Computed values

a parallel bilayer of CdI2-type PbCl2 sliding from AbC AbC to AbC BcA stacking, sites lettered from the bottom, anions in capitals / optB86b-vdW (remark: not checked against measurements) / fixed lattice constant (a = a_monolayer) 4.286 Å / peak interlayer shear stress (out of AbC BcA stacking) 413 MPa
3-layer stack of α-In2Se3 (fourfold side down) in AbBcA CaAbC BcCaB stacking, stacking listed bottom to top, anions in uppercase / DFT-LDA (remark: not checked against measurements) / fixed lattice constant (a = a_monolayer) 3.982 Å
a bilayer of ZrSSe (S-Zr-Se from the bottom) on ZrSe2 sliding from AbC AbC to AbC BcA stacking, sites lettered from the bottom, anions in capitals, strained to a common lattice / optB86b-vdW (remark: not checked against measurements) / cell parameter a 3.735 Å / change in the electrostatic potential jump, upper minus lower vacuum -68.8 mV / 2D switchable OOP polarization (half the absolute change in dipole moment per area) 0.305 pC/m
4L GaS (stacking sequence AbbA CaaC BccB CbbC, from the bottom), stacking listed bottom to top, anions in uppercase / r2SCAN+rVV10 / fixed lattice constant (a = a_monolayer) 3.576 Å
4-layer GaSe with stacking sequence AbbA-BccB-CaaC-BccB, stacking listed bottom to top, anions in uppercase / r2SCAN+rVV10 / fixed lattice constant (a = a_monolayer) 3.751 Å
WSSe bilayer on the AbA BcB-to-AbA CaC sliding path, upper layer Se-W-S and lower layer S-W-Se (bottom to top), biaxially strained by +4%, stacking written from the bottom layer up, anion sites capitalized / DFT-LDA (remark: not checked against measurements) / in-plane lattice parameter a constrained to the monolayer value with the stated strain applied 3.319 Å / change in the electrostatic potential jump, upper minus lower vacuum 140.2 mV / 2D switchable OOP polarization (half the absolute change in dipole moment per area) 0.621 pC/m / sliding activation barrier E_a 19.83 meV per unit cell / interlayer slip barrier per unit interface area 2.079 meV/Å^2 / critical shear stress for interlayer sliding 555 MPa
a 5-layer stack of MoSe2 in AbA BcB CaC BcB AbA stacking, sites lettered from the bottom, anions in capitals / rev-vdW-DF2 (remark: not checked against measurements) / fixed lattice constant (a = a_monolayer) 3.294 Å / electrostatic potential jump from the vacuum below to the vacuum above 0.0 mV / vertical 2D polarization (up is positive) 0.000 pC/m
α-In2Se3-type Ga2Te3 monolayer, geometry optimized from a polar guess, CN 4 metal at the bottom and CN 6 metal at the top / DFT-LDA (remark: not checked against measurements; the polar form is unstable; another form is lower than the polar one) / cell parameter a 4.037 Å
α-In2Se3-type monolayer In2SeTe2 (Te-In-Se-In-Te, bottom to top), geometry optimized from a polar guess, CN 4 metal at the bottom and CN 6 metal at the top / DFT (PBEsol) (remark: not checked against measurements) / cell parameter a 4.251 Å / geometric thickness (between the outermost planes of atomic centers) 6.97 Å / middle-anion height above the mean metal plane 0.472 Å / vertical 2D polarization (up is positive) -9.02 pC/m / ΔV (vacuum above minus vacuum below) -1.019 V